orthorhombic Mn3Co2IrGe6 (#65)
functional: r2SCAN
net spin moment: 0.51 μB per atom